{"compound": "Hf7O48PtV8W4", "space_group": "P1, No. 1", "method": "DFT (r2SCAN)", "calculated bandgap energy [eV]": 2.53}
{"compound": "BCaFN2Sr", "space_group": "Pnma, No. 62", "method": "r2SCAN+U, scaled to measurement", "Mn²⁺ emission energy (r2SCAN+U) [eV]": 2.08}
{"compound": "As3InMgSn", "space_group": "Imm2, No. 44", "method": "r2SCAN+rVV10", "formation energy from the elements [eV/atom]": -0.34}
{"compound": "CuScHf2N4", "space_group": "P63/mmc", "method": "DFT (r2SCAN)", "formation energy from the elements [eV/atom]": -1.62}
{"compound": "Ac2Mg2O5", "space_group": "Ima2, No. 46", "method": "r2SCAN+U", "V/N [Å3/atom]": 14.5}
{"compound": "As2GeO7(100) slab", "space_group": "C2, No. 5", "method": "HSE06, as a correction to r2SCAN+rVV10", "IP_HSE06 [eV]": 11.28, "E_vac − EC (HSE06) [eV]": 6.72}
{"compound": "1T-MnSe2", "space_group": "P-3m1", "method": "DFT (r2SCAN)", "calculated bandgap energy [eV]": 0.00}
{"compound": "Lu7N16Zr8", "space_group": "R-3m, No. 166", "method": "DFT (PBEsol)", "calculated density [g/cc]": 9.44, "formation energy ΔEcp relative to the most competing phases [meV/atom]": 42, "total density of states (TDOS) at EF [per eV per atom]": 0.19}
{"compound": "Ga3MnRh2", "space_group": "P-3m1, No. 164", "system": "neutral vacancy on the manganese sublattice (V_Mn)", "method": "DFT (r2SCAN)", "vacancy-induced change in total magnetic moment [μB]": 4.19}
{"compound": "Ag8CdGa6Mg16PbS32(011) slab", "space_group": "P1, No. 1", "method": "DFT (r2SCAN)", "remark": "may be polar", "γ_surf [J m⁻²]": 0.59}
{"compound": "Li2LuTe4Y(31-1) slab", "space_group": "P2/m, No. 10", "method": "r2SCAN+rVV10", "γ_surf [J m⁻²]": 0.46}
{"compound": "GeSr4Te2", "space_group": "Pnma, No. 62", "system": "no spin", "method": "r2SCAN+rVV10", "formation energy from the elements [eV/atom]": -1.33}